{"compound": "rhombohedral ordered Sn0.875Si0.125", "space_group": "R3m", "method": "DFT (PBEsol)", "volume [Å^3/atom]": 33}
{"compound": "Ca4P2ClI", "space_group": "R-3m", "method": "r2SCAN+D3(BJ)-ATM", "volume [Å^3/atom]": 27}
{"compound": "rhombohedral GaGePb", "space_group": "R-3m", "method": "optPBE-vdW", "volume [Å^3/atom]": 30}
{"compound": "orthorhombic Ti3Ru", "space_group": "Immm", "method": "DFT (r2SCAN)", "volume [Å^3/atom]": 16}
{"compound": "rhombohedral ordered Ga0.5Al0.5P0.75Sb0.25", "space_group": "R3m", "method": "DFT (r2SCAN)", "volume [Å^3/atom]": 22}
{"compound": "rhombohedral W2GaC", "space_group": "R3m", "method": "optB86b-vdW", "volume [Å^3/atom]": 13}
{"compound": "tetragonal K2MnCl5Br", "space_group": "I4mm", "method": "DFT (PBEsol)", "volume [Å^3/atom]": 25}
{"compound": "monoclinic ordered Sc0.25Ga0.25Al0.5N", "space_group": "Cm", "method": "SevenNet-l3i5+D3(BJ) (machine-learned potential)", "volume [Å^3/atom]": 12}
{"compound": "trigonal ordered Zn0.125Hg0.875S0.125Se0.875", "space_group": "P3m1", "method": "DFT (r2SCAN)", "volume [Å^3/atom]": 28}
{"compound": "trigonal Mg2Zn4S3Te3", "space_group": "P3m1", "method": "PET-OMAD-S (machine-learned potential)", "volume [Å^3/atom]": 25}
{"compound": "tetragonal WNb2Rh3", "space_group": "P4/mmm", "method": "SevenNet-l3i5 (machine-learned potential)", "volume [Å^3/atom]": 16}
{"compound": "orthorhombic Si5C3", "space_group": "Amm2", "system": "at 16 gigapascals", "method": "GFN1-xTB (tight binding)", "volume [Å^3/atom]": 12}
{"compound": "tetragonal MgBeHg2S4", "space_group": "I-42m", "method": "DFT (PBEsol)", "volume [Å^3/atom]": 21}
{"compound": "tetragonal RuPdZn2", "space_group": "P4/mmm", "method": "DFT (PBEsol)", "volume [Å^3/atom]": 13}
{"compound": "rhombohedral Li2TaBiO6", "space_group": "R3", "system": "biaxial ε∥ = +1%, (0001) plane", "method": "MACE-MPA-0 (machine-learned potential)", "volume [Å^3/atom]": 12}
{"compound": "orthorhombic HfNi2B2", "space_group": "Fmmm", "method": "HSE12s", "volume [Å^3/atom]": 10}
{"compound": "tetradymite-type Bi2Te2Se", "space_group": "R-3m", "system": "+1.5% uniaxial strain along [1-100]", "method": "GFN1-xTB (tight binding)", "volume [Å^3/atom]": 29}
{"compound": "orthorhombic AgCuZn2", "space_group": "Pmmn", "method": "r2SCAN+SOC", "volume [Å^3/atom]": 14}
{"compound": "rhombohedral ordered Sr0.5Ca0.5S", "space_group": "R-3m", "system": "biaxial ε∥ = +1%, (10-10) plane", "method": "DFT (r2SCAN)", "volume [Å^3/atom]": 26}
{"compound": "tetragonal Ag2NaAsSe4", "space_group": "I-4", "method": "DFT (PBEsol)", "volume [Å^3/atom]": 27}
{"compound": "TiNbCN", "space_group": "Pmma", "method": "OFR2", "volume [Å^3/atom]": 10}
{"compound": "trigonal ordered In0.75Al0.25P0.5As0.5", "space_group": "P3m1", "system": "-1.5% [1-100] uniaxial strain", "method": "GFN1-xTB (tight binding)", "volume [Å^3/atom]": 25}
{"compound": "NaAgZnS2", "space_group": "P3m1", "method": "DFT (r2SCAN)", "volume [Å^3/atom]": 20}
{"compound": "LaNi", "space_group": "Cmcm", "method": "DFT (PBEsol)", "volume [Å^3/atom]": 22}